crystal; symmetry; functional; ΔH_mix relative to Ca₃SiO (Imma) and Ca₃GeO (Imma) [meV atom⁻¹]
Ca6SiGeO2; Imm2; SevenNet-0+D3(BJ) (machine-learned potential); -1.647